At the HSE level, a Fe_C center in diamond (C) (net spin 0 μB at charge 0 and 1 μB at charge -1) shows a (0/-) level relative to the valence band maximum of 3.96 eV and a (0/-) level's depth below the conduction band minimum of 1.33 eV.